1. SiO2/4H-SiC(11-20), O atom (bonded to 1 C at 1.47 Å and 1 Si at 1.65 Å with an angle of 117°; 0.6 Å into the amorphous SiO2 from the interface) in a stack: HSE06 hybrid DFT (remark: one small model of the interface) intrinsic-atomic-orbital (IAO) charge of O (ground state) -0.65 e
2. SiO2 on strained Si0.75Ge0.25(110) lattice-matched in plane to Si, O atom (bonded to 2 Si at 1.62 Å with an angle of 121°; 5.1 Å into the amorphous SiO2 from the interface) in a stack: HSE06 hybrid DFT (remark: one small model of the interface) intrinsic-atomic-orbital (IAO) charge of O (ground state) -0.93 e
3. bilayer of a-SiO2 on top of a-InGaZnO4, O atom (bonded to 1 Si at 1.61 Å and 1 In at 2.00 Å with an angle of 132°; 1.8 Å from the defect's centre; 0.9 Å into the amorphous SiO2 from the interface) at an O vacancy with added 2 H (charge +2; 1.0 Å into the amorphous SiO2 from the interface) in a stack: HSE06 hybrid DFT (remark: one small model of the interface; includes a wider rearrangement of the stack) intrinsic-atomic-orbital (IAO) charge of O (ground state) -0.89 e
4. o-Hf0.5Zr0.5O2(100)/a-SiO2 heterostructure, O atom (bonded to 1 Si at 1.69 Å, 1 Zr at 2.20 Å and 1 Hf at 2.48 Å; 2.0 Å from the defect's centre; 0.1 Å into the amorphous SiO2 from the interface) at an O vacancy (charge +2; 1.8 Å into the orthorhombic Hf0.5Zr0.5O2 from the interface) in a stack: HSE06 hybrid DFT (remark: one small model of the interface; the alloy is an ordered stand-in) intrinsic-atomic-orbital (IAO) charge of O (ground state) -0.90 e
5. model 2 of the SiO2/Si(001) interface, O atom (bonded to 3 Si at 1.77 to 1.80 Å; 1.8 Å from the defect's centre; 0.1 Å into the amorphous SiO2 from the interface) at a Si dangling bond (backed by three O) (charge +1; 1.5 Å into the amorphous SiO2 from the interface) in a stack: HSE06 hybrid DFT (remark: one small model of the interface) intrinsic-atomic-orbital (IAO) charge of O (ground state) -0.84 e
6. bilayer of a-Al2O3 on top of a-InGaZnO4, O atom (bonded to 3 Al at 1.77 to 1.80 Å; 2.7 Å from the defect's centre; 1.5 Å into the amorphous Al2O3 from the interface) at an O vacancy with added N (charge +1; 0.1 Å into the amorphous InGaZnO4 from the interface) in a stack: HSE06 hybrid DFT (remark: one small model of the interface; includes a wider rearrangement of the stack) intrinsic-atomic-orbital (IAO) charge of O (ground state) -0.90 e
7. Al2O3 layer on the (001) surface of germanium, O atom (bonded to 3 Al at 1.76 to 2.04 Å; 1.5 Å into the amorphous Al2O3 from the interface) in a stack: HSE06 hybrid DFT (remark: one small model of the interface) intrinsic-atomic-orbital (IAO) charge of O (ground state) -0.94 e
8. o-HfO2(100)/a-SiO2 heterostructure, added O atom (bonded to 1 Si at 1.59 Å and 1 Hf at 2.06 Å with an angle of 98°; 0.6 Å into the amorphous SiO2 from the interface) at interstitial O (charge -2; 0.6 Å into the amorphous SiO2 from the interface) in a stack: HSE06 hybrid DFT (remark: one small model of the interface) intrinsic-atomic-orbital (IAO) charge of O (ground state) -0.89 e